Simulation summary

alpha-quartz SiO₂ (space group P3₂21), N_O–Naᵢ complex, charge +1, spin 1/2, about C1 symmetry, nucleus: O with 2 Si at 1.60 to 1.61 Å, 2.69 Å from the atom with the most spin; PBEsol on HSE06 geometries; isotropic ¹⁷O HFCC -1.16 MHz; axial component of the ¹⁷O hyperfine tensor, (A∥ − A_iso)/2 -5.79 MHz; ¹⁷O NQCC -4.94 MHz; net unpaired spin inside the atomic Voronoi polyhedron 0.033 electrons
orthorhombic HfO₂ (space group Pca2₁), C_O–Hᵢ complex, charge 0, spin 1/2, on the O site with 3 Hf at a mean 2.10 Å, about C1 symmetry, nucleus: O with 3 Hf at 2.04 to 2.19 Å, 2.62 Å from the atom with the most spin; PBEsol on HSE06 geometries (remark: this charge is never the stable one; the electron may be partly the host's own); isotropic ¹⁷O HFCC -18.1 MHz; axial component of the ¹⁷O hyperfine tensor, (A∥ − A_iso)/2 -10.9 MHz; ¹⁷O NQCC 1.09 MHz; net unpaired spin inside the atomic Voronoi polyhedron 0.070 electrons